In experiments on GaN (P63mc), the formation enthalpy is -37.7 kcal/mol (N2 equilibrium pressure).
Q: What does r2SCAN+rVV10 give for wurtzite GaN (space group P63mc)?
A: The heat of formation is -0.7 eV atom⁻¹.

Task: estimate the r²SCAN result for SnAuMnNbSi (space group C2/m).
Answer: density 9.05 g/cm3, energy relative to competing phases 156 meV atom⁻¹, cohesive energy of the solid 4.46 eV atom⁻¹ and DOS at EF 0.40 per eV per atom

Q: What does HSE06 give for Mg5Te4S (space group P21/m)?
A: The calculated VBM–CBM gap is 2.0 eV.

Task: estimate the r²SCAN result for ZnBaSbTe4 (space group P-1).
Answer: density 5.44 g/cm3, energy relative to competing phases 79 meV atom⁻¹ and cohesive energy of the solid 2.91 eV atom⁻¹

Task: estimate the r2SCAN+U+rVV10 result for WV2O7 (space group P2_1/c) (remark: the magnetic order is undecided).
Answer: largest atomic magnetic moment 0.84 Bohr magnetons, magnetisation μ0M 0.00 T and energy gain of the FM state over the most stable alternative spin configuration -1 meV per magnetic atom

Q: What does r²SCAN give for the (11-20) surface of Ga4Ru6Mn2Mo3Sc (space group R-3m)?
A: The specific surface energy is 2.1 J/m^2.

Task: estimate the r²SCAN result for the (20-21) surface of B2S (space group P-3m1).
Answer: specific surface energy 0.2 J/m^2

Task: estimate the r2SCAN+rVV10 result for ordered ZnSn0.5Si0.5N2 (space group P2_1/c).
Answer: density 5.76 g/cm3, energy relative to competing phases 59 meV atom⁻¹ and cohesive energy of the solid 4.38 eV atom⁻¹

Q: What does r²SCAN give for Ba3B12O2 (space group I4/mmm)?
A: The calculated min. direct gap is 0.05 eV.

Task: estimate the SCAN result for potassamide (KNH2) (space group P2_1/m).
Answer: calculated min. direct gap 2.74 eV

Q: What does r2SCAN+rVV10 give for LaGeO6P (space group P2/c)?
A: The net magnetization is 0.0 Bohr magnetons per atom.

Task: estimate the r²SCAN result for Cr7Zr8Si15 (space group C2).
Answer: largest atomic magnetic moment 1.94 Bohr magnetons, magnetisation μ0M 0.00 T and magnitude of the spin polarization at the Fermi level 0.00 %

Task: estimate the r²SCAN result for the (110) surface of Fe3MnV4 (space group P-4m2).
Answer: specific surface energy 2.6 J/m^2

Task: estimate the r²SCAN result for Fe3Y2Si4 (space group Cmcm) (remark: the magnetic order is undecided).
Answer: largest atomic magnetic moment 2.62 Bohr magnetons, magnetisation μ0M 0.00 T, magnitude of the spin polarization at the Fermi level 0.00 % and energy gain of the FM state over the most stable alternative spin configuration -2 meV per magnetic atom

Q: What does r²SCAN give for the (010) surface of GeSe2S (space group Cc)?
A: The specific surface energy is 0.3 J/m^2.

Q: What does r²SCAN give for Zr6Si (space group Pbcm)?
A: The calculated VBM–CBM gap is 0.0 eV.

Task: estimate the r²SCAN result for SrRu2SiBi2 (space group P2_1/m).
Answer: heat of formation -0.5 eV atom⁻¹

Task: estimate the r2SCAN+U result for VMg4O5 (space group C2/c).
Answer: density 4.01 g/cm3 and energy relative to competing phases 3 meV atom⁻¹

Q: What does r²SCAN give for Ga2InGe3 (space group Ama2)?
A: The calculated VBM–CBM gap is 0.0 eV.

Task: estimate the r²SCAN result for NaZnAl2N3 (space group Pnc2).
Answer: volume 11 Å³/atom

Task: estimate the r2SCAN+rVV10 result for Pt2VSb3 (space group Cm).
Answer: heat of formation -0.5 eV atom⁻¹

Q: What does r2SCAN+rVV10 give for Ga3S4 (space group P1)?
A: The volume is 22 Å³/atom.

Q: What does r²SCAN give for BaMgSn2Se6 (space group C2/c)?
A: The volume is 30 Å³/atom.

Q: What does r²SCAN give for Co6Mg2C (space group Fm-3m)?
A: The K0 is 143 GPa.

Q: What does r2SCAN+rVV10 give for GaInS3 (space group Cmc2_1)?
A: The net magnetization is 0.0 Bohr magnetons per atom.

Task: estimate the GW (G0W0 from r2SCAN) result for ZnCs2Ge4S10 (space group I-4) (start: r²SCAN).
Answer: calculated VBM–CBM gap 4.5 eV

Task: estimate the r2SCAN+U result for MgAs2O6 (space group P-31m).
Answer: heat of formation -1.9 eV atom⁻¹

Q: What does r²SCAN give for Ca2RuIn (space group C2/m)?
A: The net magnetization is 0.0 Bohr magnetons per atom.

Q: What does PBEsol give for ZrNiCu2 (space group Cm)?
A: The density is 8.50 g/cm3 and the DOS at EF is 0.65 per eV per atom.

Task: estimate the r2SCAN+rVV10 result for SiSb4 (space group P21/m).
Answer: heat of formation 0.0 eV atom⁻¹

Task: estimate the G0W0 from HSE06 result for In2Cu2O5 (space group P2_12_12) (start: HSE06).
Answer: HSE06+G0W0 band gap 2.92 eV, minimum direct quasiparticle gap within a single spin channel (G_0W_0, HSE06 starting point) 3.31 eV, CBM spin splitting ΔE_CBM (G₀W₀/HSE06) 0.00 eV and splitting between majority- and minority-spin valence band edges in HSE06-based G0W0 0.00 eV

Task: estimate the r²SCAN result for ZrCo3Ge3 (space group Pnma).
Answer: largest atomic magnetic moment 1.11 Bohr magnetons, magnetisation μ0M 0.00 T, magnitude of the spin polarization at the Fermi level 0.00 % and energy gain of the FM state over the most stable alternative spin configuration -31 meV per magnetic atom